Compound, Space group, Case, Functional, Remark, Result
Mg₄SiGeO₈, P3m1, -, SevenNet-0+D3(BJ) (machine-learned potential), -, shear modulus (Hill average) 63.46 GPa; Young's modulus (Hill average) 160.4 GPa; highest zone-centre vibration of the computed cell 942.9 cm⁻¹; energy of mixing from Mg2SiO4 and Mg2GeO4 in the P-3m1 structure -0.427 meV/atom; Poisson's ratio (Hill average) 0.264; longitudinal speed of sound in a polycrystal 7.421 km/s
Nb2IrSi2, P4/mbm, "(100) surface, 9.2 Å film", optB88-vdW, -, density of states within about 0.2 eV of the Fermi level 0.674 states/eV per atom
AuO, P21/c, "(110) surface, 14.0 Å film", DFT (r2SCAN), -, surface energy 1.16 J/m²
IrBa₄O₆, R3̄c, "K_Ba (8-fold site), substitution level 1/16", hybrid DFT (HSE06), -, calculated widest gap near the Fermi level 1.270 eV; calculated gap between filled and empty levels 0.126 eV; net spin moment of the cell 5 μB; largest spin moment on one atom 0.797 μB
Ca2GaBi4, I4/mmm, "neutral Ga-on-Bi antisite, 28-atom cell", DFT (r2SCAN), -, mean outward shift of the defect site's first shell of neighbours -0.085 Å; largest shift of a host atom 0.360 Å
PdRuLa₂, Fm3̄m, "(110) surface, 12.6-Å-thick slab", mBEEF, -, density of states within about 0.2 eV of the Fermi level 0.694 states/eV per atom
Sn₅Ge₁₁, P1, "V_Ge⁰ (site 11 of 11), 48-atom simulation cell, Ge-rich chemical potentials", DFT (r2SCAN), -, defect formation energy 1.18 eV
Cu₃Ni₂Y₂, C2/m, "Cu_Y⁰, 28 atoms per supercell, pure elements as reference", DFT (LDA), doubtful: it includes the strain energy of another functional's geometry, defect formation energy 2.24 eV